Q: What does SCAN give for the (100) facet of IrGeSe (space group P2_1, #4) (d_slab = 11.2 Å) (remark: doubtful)?
A: The work function is 5.1 eV.

Task: estimate the DFT-r2SCAN result for a slab cut parallel to the (010) plane of Ba2PtAuAl4 intermetallic (about 8 Å thick, orientation given in the ordered crystal's axes, with tin in place of the outermost aluminum).
Answer: work function 3.7 eV